First-principles data

WVGe$_2$Si$_2$ (C2/m) by r2SCAN meta-GGA => ⟨d$_{NN}$⟩ (V site, 10-fold coordination) 2.606 angstrom